Computed values

Compound	Space group	experimental value	Theory	G [GPa]	Young's modulus of elasticity [GPa]
cubic KCaCl3	-	-	r2SCAN+rVV10	14	37
SiAsTe3	R-3	-	r2SCAN+rVV10	16	41
Y2FeAl4Ge2	I4/mmm	-	DFT-r2SCAN	65	158
Sr2Pt7Al12	P-6	-	DFT-r2SCAN	48	129
ScPdGa	Pnma	-	DFT-r2SCAN	36	97
cubic ZnS	-	shear modulus 31.8 GPa (β, polycrystal), Young's modulus 75 GPa (zincblende)	r2SCAN+rVV10	35.4	92.7
elpasolite Rb2NaBiF6	-	-	DFT-r2SCAN	19	50
CaAu2Cd5	Immm	-	DFT-PBEsol	17	48